First-principles data

a-InGaZnO4 at a low density of 5.24 g/cm³, O atom (bonded to 4 In; 3.95 Å from the defect) at an O vacancy (charge 0; the missing O was bonded to 2 In and 2 Zn; nearest metals In at 1.7 Å, Zn at 1.9 Å, In at 2.1 Å, Zn at 2.1 Å and Ga at 3.4 Å) by DFT (r2SCAN) (remark: such values missed their lab check; a learned potential made the glass) => quadrupole coupling C_Q of ¹⁷O -2.25 MHz, field-gradient asymmetry η 0.55
a-In–Ga–Zn–O with cation ratio In:Ga:Zn = 2:2:1, O atom (bonded to 3 In and 1 Ga at 1.84 to 2.27 Å), quenched sample no. 8, free of defects by HSE06 on r2SCAN geometries (remark: such values missed their lab check; a learned potential made the glass) => quadrupole coupling C_Q of ¹⁷O -2.71 MHz
a-In–Ga–Zn–O with cation ratio In:Ga:Zn = 3:1:1, O atom (bonded to 1 In, 1 Ga and 1 Zn; 2.82 Å from the defect) at an O vacancy holding one H (charge +1; as H on metal; the missing O was bonded to 1 In and 3 Zn; nearest metals In at 2.0 Å, Zn at 2.1 Å, Zn at 2.2 Å, Zn at 2.7 Å and Zn at 3.2 Å) by LAK on r2SCAN geometries (remark: such values missed their lab check; a learned potential made the glass) => quadrupole coupling C_Q of ¹⁷O 3.97 MHz
amorphous In-Ga-Zn oxide (In:Ga:Zn = 1:3:6), O atom (bonded to 1 Ga and 3 Zn; 3.83 Å from the defect) at interstitial H (charge -1; as a hydroxyl; nearest metals Zn at 2.4 Å, Zn at 2.4 Å, Zn at 2.6 Å, Ga at 2.7 Å and Ga at 2.8 Å) by DFT (r2SCAN) (remark: such values missed their lab check; a learned potential made the glass; metals trap two of the electrons, and in HSE06 such forms are almost never as stable as charge +1; includes a lasting rearrangement of the glass) => quadrupole coupling C_Q of ¹⁷O 2.31 MHz, field-gradient asymmetry η 0.57
a-In–Ga–Zn–O with cation ratio In:Ga:Zn = 4:1:1, O atom (bonded to 3 In and 1 Ga; 3.11 Å from the defect) at interstitial H (charge -1; as a hydroxyl; nearest metals In at 2.5 Å, Zn at 2.6 Å, In at 2.7 Å, In at 2.7 Å and In at 3.0 Å) by LAK on r2SCAN geometries (remark: such values missed their lab check; a learned potential made the glass; it may ionize in a larger cell; metals trap two of the electrons, and in HSE06 such forms are almost never as stable as charge +1) => quadrupole coupling C_Q of ¹⁷O 1.49 MHz
a-In–Ga–Zn–O with cation ratio In:Ga:Zn = 4:2:3, O atom (bonded to 2 In, 1 Ga and 1 Zn at 1.97 to 2.20 Å), quenched sample no. 6, free of defects by r2SCAN with semicore states (remark: such values missed their lab check; a learned potential made the glass) => quadrupole coupling C_Q of ¹⁷O -2.33 MHz
a-In–Ga–Zn–O with cation ratio In:Ga:Zn = 2:1:1, O atom (bonded to 2 In and 1 Ga; to 3 In and 1 Ga without the defect; 3.90 Å from the defect) at interstitial H (charge -1; as H on metal; nearest metals In at 1.7 Å, Zn at 2.3 Å, Ga at 3.0 Å, In at 3.4 Å and In at 3.4 Å) by DFT (r2SCAN) (remark: such values missed their lab check; a learned potential made the glass; usually not the lowest form at this charge) => quadrupole coupling C_Q of ¹⁷O -2.62 MHz, field-gradient asymmetry η 0.81
a-In–Ga–Zn–O with cation ratio In:Ga:Zn = 1:4:1, O atom (bonded to 2 In and 2 Zn at 2.00 to 2.25 Å), quenched sample no. 2, free of defects by r2SCAN with semicore states (remark: such values missed their lab check; a learned potential made the glass) => quadrupole coupling C_Q of ¹⁷O -3.05 MHz
a-InGaO (In:Ga = 3:1), O atom (bonded to 4 In; 3.71 Å from the defect) at an O vacancy (charge +2; the missing O was bonded to 2 In and 1 Ga; nearest metals In at 2.1 Å, Ga at 2.4 Å, In at 2.8 Å, In at 3.1 Å and In at 3.5 Å) by DFT (r2SCAN) (remark: such values missed their lab check; a learned potential made the glass; includes a lasting rearrangement of the glass) => quadrupole coupling C_Q of ¹⁷O 2.41 MHz, field-gradient asymmetry η 0.39
amorphous In-Ga-Zn oxide (In:Ga:Zn = 5:1:6), O atom (bonded to 1 In, 1 Ga and 2 Zn; 2.79 Å from the defect) at an O vacancy holding two H (charge 0; as two H on metals; the missing O was bonded to 3 In; nearest metals In at 2.0 Å, In at 2.4 Å, In at 2.5 Å, In at 2.6 Å and In at 3.1 Å) by LAK on r2SCAN geometries (remark: such values missed their lab check; a learned potential made the glass; includes a lasting rearrangement of the glass) => quadrupole coupling C_Q of ¹⁷O -2.79 MHz
a-InZnO (In:Zn = 1:3), O atom (bonded to 3 In and 1 Zn at 1.96 to 2.62 Å), quenched sample no. 2, free of defects by LAK on r2SCAN geometries (remark: such values missed their lab check; a learned potential made the glass) => quadrupole coupling C_Q of ¹⁷O 1.46 MHz
a-In–Ga–Zn–O with cation ratio In:Ga:Zn = 10:1:1, O atom (bonded to 3 In and 1 Ga at 1.82 to 2.46 Å), quenched sample no. 1, free of defects by DFT (r2SCAN) (remark: such values missed their lab check; a learned potential made the glass) => quadrupole coupling C_Q of ¹⁷O 3.44 MHz, field-gradient asymmetry η 0.57